Q: What does HSE06-D3//r2SCAN+rVV10 give for tBuOH adsorbed on hydroxylated monoclinic ZrO2(-111), with 4.5 bridging OH per nm² (undissociated, 0.75 molecules/nm²) (remark: not checked against measurements; a bond of the surface opens)?
A: The adsorption energy, defined as E(adsorbate/surface) − E(surface) − E(free adsorbate) is -1.46 eV.

Task: estimate the r2SCAN+rVV10 result for the reaction O-H* + HfCp2Me2 → O-Hf(C5H5)Me2* + CpH (HfCp2Me2 = bis(cyclopentadienyl)dimethylhafnium) on non-crystalline SiO2 with 4.1 surface OH groups per square nanometer (1.45 nm² periodic slab model) (remark: not checked against measurements; one patch of a glass that a learned potential made; the slab has a lower form).
Answer: E(adsorbed products) − E(separated reactants) -0.91 eV, energy of the separated products relative to the separated reactants -0.49 eV and desorption energy of the gaseous by-product 0.42 eV

Task: estimate the r2SCAN+rVV10 result for AlN (wurtzite), Sb content 8.33% of cation sites (fully relaxed, single Al44Sb4N48 SQS).
Answer: average Born dynamical charge of Al transverse to the c axis 2.62 e, mean BEC of Al along c 2.77 e, average Born dynamical charge of Sb transverse to the c axis 2.51 e, mean BEC of Sb along c 3.12 e, average Born dynamical charge of N transverse to the c axis -2.61 e and mean BEC of N along c -2.80 e

Q: What does r2SCAN+rVV10 give for single Sr atom on freestanding pristine monolayer InSe (as adsorbed)?
A: The net Bader charge of Sr is 1.47 e and the nearest-neighbor Sr–Se distance is 2.93 angstrom.

Task: estimate the PBEsol on HSE06 geometries result for a C dangling bond (backed by three Si) (charge -1; 0.8 Å into the 4H-SiC from the interface at the C face (000-1) of 4H-SiC; nearest its centre are C at 0.0 Å, Si at 1.8 Å and Si at 1.8 Å) in a stack of 4H-SiC slab with SiO2-covered polar surfaces (remark: atoms' shifts narrowly missed their lab check; one small model of the interface).
Answer: initial-state contribution to the defect-induced O 1s binding-energy shift ΔE_B of an individual atom 3.1 Å from the defect center (algebraically higher of 2 distinct shifts at that distance) -0.58 eV, change in Si 2p binding energy on introducing the defect (initial-state model, single atom, lower in value of 2 kinds of site 3.4 Å from the defect centre) -0.57 eV and initial-state contribution to the defect-induced Si 2p binding-energy shift ΔE_B of an individual atom 3.4 Å from the defect center (algebraically higher of 2 distinct shifts at that distance) -0.50 eV

Task: estimate the a mean-field microkinetic model on optB88-vdW//rev-vdW-DF2 (worse than guessing on published processes) result for thermal Mo ALD on Mo(110) with MoHCp(CO)3 as the precursor and O3 as the co-reactant (doses: 10 Pa for 2 s then 100 Pa for 10 s, with 5 s purges) (remark: this model missed its lab check; the model has no sink for the precursor's carbon, so any that stays limits growth; saturation is unsure, as dense layers rebuild the surface).
Answer: lower bound of the atomic layer deposition temperature window, scanned over 50–400 °C 400 °C

Task: estimate the r2SCAN with semicore states result for an O atom (bonded to 2 In, 1 Ga and 1 Zn at 1.90 to 2.37 Å) in amorphous InGaZnO_x (In/Ga/Zn molar ratio 2/1/2) (non-defective cell, melt-quench realization 4) (remark: such values missed their lab check; a learned potential made the glass).
Answer: ¹⁷O quadrupole coupling constant (C_Q) -2.76 MHz

Q: What does HSE06 give for an Au-for-Si substitution in beta-Si3N4 (space group P63/m) (charge 0, spin 1/2, about C1 symmetry, nucleus: N with 2 Si at 1.68 to 1.70 Å and 1 Au at 1.95 Å, 3.27 Å from the atom with the most spin) (remark: the ground state is unsure)?
A: The isotropic part of the nitrogen-14 hyperfine tensor is 5.27 MHz, the ¹⁴N dipolar HFCC A_dip (A∥ = A_iso + 2A_dip) is 5.11 MHz, the ¹⁴N NQCC is 3.09 MHz, the asymmetry parameter of the electric-field-gradient (EFG) tensor is 0.82, the local spin population from Voronoi analysis is 0.068 electrons and the s-projected spin magnetization within the atom's PAW sphere is 0.003 electrons.